{"compound": "L21 AlCo2Ta", "system": "Sb_Co, 1 in 16", "method": "GGA-PBEsol", "average DOS within approximately ±0.4 eV of the Fermi level [states/eV per atom]": 0.664, "spin polarisation near the Fermi level [%]": -23.84, "total magnetic moment per cell [Bohr magnetons]": 13.26, "highest spin magnetic moment among all atomic sites [Bohr magnetons]": 0.965}